Formula & System & Functional & Remark & Result \\
\hline
Ni(cyclo[CCHCHCHCH])(NO) adsorbed on Ni/Si-terminated NiSi(111) & - & rev-vdW-DF2 & some starts fell apart, so it may be short-lived & nearest-neighbour Ni_ads–Si_surf distance 2.32 Å; nearest-neighbour C_ads–Si_surf distance 1.89 Å; nearest-neighbour N_ads–Si_surf distance 1.82 Å; nearest-neighbour O_ads–Si_surf distance 1.76 Å; longest intra-adsorbate Ni-C bond length 2.18 Å; longest C-C bond length in the adsorbate 1.46 Å \\
Ni(tmeda)Cl adsorbed on Si-terminated NiSi2(111) & tmeda: tetramethylethylenediamine & rev-vdW-DF2 & - & nearest-neighbour Ni_ads–Si_surf distance 2.29 Å; minimum Ni-Ni bond length between adsorbate and surface 2.39 Å; nearest-neighbour N_ads–Si_surf distance 2.20 Å; nearest-neighbour Cl_ads–Si_surf distance 2.22 Å; longest intra-adsorbate C-N bond length 1.49 Å; d_C–C of the adsorbed species 1.52 Å \\